Crystal, System, Theory, Remark, Equilibrium charge state for E_F = E_VBM of 4H-SiC [e], Stable charge state at the CBM of 4H-SiC [e]
near-interface V_O–N complex for SiO₂ on polar-face 4H-SiC, "depth 0.9 Å in a-SiO₂ from interface 1, on Si-face 4H-SiC (0001)", TASK, one site in one model; shallow levels aren't counted, 0.00, -1